First-principles data

According to DFT-r2SCAN, Sc6RuGa2 (space group P-62m) has a per-atom electron population of the occupied Sc(3d) states of 1.8, a mean energy of the filled scandium 3d states measured from the Fermi level of -1.47 eV, a per-atom electron population of the occupied Ru(4d) states of 7.6, a mean energy of the filled ruthenium 4d states measured from the Fermi level of -2.40 eV, a per-atom electron population of the occupied Ga(4s) states of 1.3 and a mean energy of the filled gallium 4s states measured from the Fermi level of -6.29 eV.
According to DFT-r2SCAN, NaAl2O2(PO4) (space group C2/c) has a mean atomic volume of 11.5 Å^3/atom.
At the r²SCAN shifted to the HSE06 gap level, Cs2NaPrF6 (space group Fm-3m) (remark: 4f levels left out) shows a static refractive index n(0) of 1.50, an ε_inf of 2.26, a n(589 nm) of 1.51, an Abbe number (νd) of 81, a direct absorption onset at α = 1 μm⁻¹ of 8.92 eV and a computed onset–gap separation (E_onset − E_gap) of 0.05 eV.
At the DFT-r2SCAN level, Cs2KReO4 (space group I-4, No. 82) shows an electronic band gap at the r2SCAN level without SOC of 2.02 eV.